DFT-r2SCAN predicts that Tl2ScSr (Fm-3m, No. 225) has a density ρ of 8.05 g/cc, an E_coh of 2.82 eV/atom and a Fermi-level density of states of 0.617 per eV per atom.
DFT-r2SCAN gives MgLiH3 (R3c, No. 161) a density ρ of 1.22 g/cc, an E_hull (compound itself excluded from the hull) of 9 meV atom⁻¹ and an E_coh of 2.40 eV/atom.
Experimentally, ScI3 (R-3) has a density of 4.7 g/cm³ and a cohesive energy of 3.23 eV per atom (heats of formation). DFT-r2SCAN gives ScI3 (scandium(III) iodide) (R-3, No. 148) (non-spin-polarized) a density ρ of 4.35 g/cc and an E_coh of 3.40 eV/atom.
DFT-r2SCAN predicts that ordered Ba0.5Sr1.5As (P-3m1, No. 164) has a density ρ of 3.20 g/cc, an E_hull (compound itself excluded from the hull) of 81 meV atom⁻¹, an E_coh of 3.25 eV/atom and a Fermi-level density of states of 0.49 per eV per atom.
DFT-r2SCAN predicts that Bi3Mg2Na6Sb4 (P4/nmm, No. 129) has a density ρ of 5.16 g/cc, an E_hull (compound itself excluded from the hull) of 56 meV atom⁻¹, an E_coh of 2.23 eV/atom and a Fermi-level density of states of 0.34 per eV per atom.
DFT-r2SCAN gives BaAg6O8Cl (Fm-3m) a density ρ of 6.20 g/cc, an E_hull (compound itself excluded from the hull) of 74 meV atom⁻¹, an E_coh of 3.24 eV/atom and a Fermi-level density of states of 0.45 per eV per atom.
DFT-r2SCAN predicts that BaIr2 (Fd-3m) has a density ρ of 14.19 g/cc, an E_hull (compound itself excluded from the hull) of 246 meV atom⁻¹, an E_coh of 5.55 eV/atom and a Fermi-level density of states of 0.69 per eV per atom.
DFT-r2SCAN predicts that CsGeF3 (R3m) has a density ρ of 4.10 g/cc, an E_hull (compound itself excluded from the hull) of 98 meV atom⁻¹ and an E_coh of 4.06 eV/atom.
DFT-r2SCAN gives In2Sn2Te5 (P-3m1) a density ρ of 6.25 g/cc, an E_hull (compound itself excluded from the hull) of 47 meV atom⁻¹, an E_coh of 2.84 eV/atom and a Fermi-level density of states of 0.16 per eV per atom.
DFT-r2SCAN predicts that BaSrTi2O6 (Fm-3m) has a density ρ of 5.60 g/cc, an E_hull (compound itself excluded from the hull) of 12 meV atom⁻¹ and an E_coh of 6.44 eV/atom.
DFT-r2SCAN gives BeLiKO2 (C2/c, No. 15) a density ρ of 2.85 g/cc, an E_hull (compound itself excluded from the hull) of 25 meV atom⁻¹ and an E_coh of 4.57 eV/atom.
DFT-r2SCAN gives BiCaNa (Pnma, No. 62) a density ρ of 4.92 g/cc, an E_hull (compound itself excluded from the hull) of -29 meV atom⁻¹ and an E_coh of 2.66 eV/atom.